Calculated properties

## rubidium potassium iron bromide (Rb<sub>3</sub>K<sub>3</sub>FeBr<sub>8</sub>) [C2/m]
HSE06 hybrid DFT results
largest absolute integrated magnetization in any Fe atomic sphere: 3.69 Bohr magnetons

## CaSnO<sub>2</sub>S [P4mm]
r2SCAN meta-GGA results
elastic shear modulus: 47.2 GPa
Young's modulus: 122 GPa
Poisson's ratio σ: 0.29
theoretical density: 4.33 g/cc
bulk modulus: 94.6 GPa
universal anisotropic index: 0.65

## dhcp Gd [P63/mmc]
r2SCAN meta-GGA results
volume-normalized absorption cross section of a small nanosphere in water (400–700 nm): 19 μm²/μm³
volume-normalized absorption cross section of a small nanosphere in water (700–1350 nm): 6.0 μm²/μm³

## scandium hafnium carbide (Sc<sub>2</sub>Hf<sub>2</sub>C<sub>3</sub>) [C2/m]
r2SCAN meta-GGA results
remark: metallic, and in good metals electrons carry most of the heat
bulk/shear modulus ratio: 1.28
longitudinal sound velocity: 6.31 km/s
v<sub>t</sub>: 3.90 km/s
Debye-averaged speed of sound: 4.30 km/s
Debye temperature θ<sub>D</sub>: 524 K
minimum lattice thermal conductivity κ<sub>min</sub>: 1.3 W m-1 K-1

## BaNp2S4 [Cmcm]
r2SCAN+rVV10 results
theoretical E<sub>g</sub> (with SOC): 0.00 eV

## KAgHfSe<sub>2</sub>S [P2<sub>1</sub>/m]
r2SCAN+rVV10 shifted to the HSE06 gap results
589 nm refractive index along an indicatrix axis inclined at 26° to a: 2.67
index of refraction at 589 nm for light polarized 45° from the c-axis: 2.90
n (E ∥ b, λ = 589 nm): 3.34

## barium zinc fluoride (Ba<sub>2</sub>Zn<sub>3</sub>F<sub>10</sub>) [C2/m]
r2SCAN meta-GGA results
electron effective mass m<sub>n</sub>* (density of states): 0.52 m₀
N<sub>c</sub> at 300 K: 9.5e+18 cm^-3
energy difference between the first and second conduction bands: 1.86 eV
effective mass (holes): 10 m₀
density of states effective mass of holes: 15 m₀
N<sub>v</sub> at 300 K: 1.5e+21 cm^-3

## calcium yttrium bismuth oxide (CaY<sub>2</sub>BiO<sub>6</sub>) [R3]
r2SCAN meta-GGA results
elastic shear modulus: 53.3 GPa
Young's modulus: 139 GPa
Poisson's ratio σ: 0.31
theoretical density: 5.84 g/cc
bulk modulus: 117 GPa
universal anisotropic index: 0.19

## TlBaClF4 [C2/m]
r2SCAN shifted to the HSE06 gap results
n (E ∥ b, λ = 589 nm): 1.51
589 nm refractive index along an indicatrix axis inclined at 19° to a: 1.53
index of refraction at 589 nm for light polarized 37° from the c-axis: 1.65

## barium strontium lanthanum selenide (BaSr<sub>2</sub>LaSe<sub>4</sub>) [P2/m]
r2SCAN+rVV10 results
N(E<sub>F</sub>): 0.29 per eV per atom

## scandium niobium zinc carbide (Sc<sub>2</sub>Nb<sub>4</sub>Zn<sub>3</sub>C<sub>3</sub>) [C2/c]
r2SCAN meta-GGA results
nearest-neighbour bond length d(Nb–C): 2.13 Å
nearest-neighbour bond length d(Sc–C): 2.33 Å
distance between nearest zinc atoms: 2.75 Å

## TaNb<sub>2</sub>O<sub>7</sub>F [Cmmm]
r2SCAN + SOC results
hole-band spin splitting: 0.00 meV
spin-splitting coefficient α<sub>VB</sub>: 0.00 eV Å
conduction-band spin splitting: 0.00 meV
k-linear conduction-band spin-splitting coefficient: 0.00 eV Å

## tetragonal CsAuCl3 perovskite [I4/mmm]
r2SCAN+rVV10 results
conduction-band effective mass: 0.22 m₀

## α-MgPd<sub>3</sub>
r2SCAN meta-GGA results
EFG V<sub>zz</sub> (Mg): 0.03 ×10²¹ V/m²

## intermetallic La<sub>3</sub>Ga<sub>2</sub>Al<sub>4</sub> [C2/m]
r2SCAN meta-GGA results
unscreened Drude plasma frequency ħω_p: 3.46 eV
unscreened plasma energy (minimum over polarisation directions): 2.93 eV
first (lowest) plasmon energy: 12.71 eV
solar absorptance of an opaque sample: 50 %
light transmittance τ<sub>v</sub> of a 10 nm layer: 28 %
spectral width of the hyperbolic regime: 0.00 eV

## Cu2CrS4 [I-42m]
r2SCAN+rVV10 results
bulk modulus B: 35 GPa